compound  symmetry  method  remark  energy of formation [eV/atom]  lab value
Ag4B3C  P-6m2, #187  DFT-PBEsol  -  0.56  -
antimony tritelluride  R-3m, #166  r²SCAN+rVV10  doubtful: it includes the strain energy of another functional's geometry  -0.12  formation enthalpy -14 kcal/mol, or -0.121 eV/atom (reduced to 298 K from high-temperature data, EMF)
Zn2MgTe3  P3m1, #156  DFT-PBEsol  -  -0.52  -
Mg4Zn4Te5Se3  Pm  PET-OMat-S+D3(BJ) (machine-learned potential)  -  -0.68  -
TiBrCl3  P1, #1  MACE-MPA-0 (machine-learned potential)  doubtful: it includes the strain energy of another functional's geometry  -1.58  -
La3SiI5  P-1, #2  DFT-PBEsol  -  -1.45  -
HfGeSi2O8  P21, #4  MACE-MPA-0 (machine-learned potential)  -  -2.78  -
Ga2ZrHf5N2  Cm, #8  DFT-PBE  doubtful: it includes the strain energy of another functional's geometry  -1.00  -
RuGeS  Pmn21, #31  DFT-PBE  -  -0.42  -
Al5In2PAs6  Cm, #8  DFT-PBEsol  doubtful: it includes the strain energy of another functional's geometry  -0.37  -
NbLaBa2O6  C2/m, #12  AM05  doubtful: it includes the strain energy of another functional's geometry  -3.10  -
zinc tin trioxide  C2/m, #12  SCAN  doubtful: it includes the strain energy of another functional's geometry  -1.79  -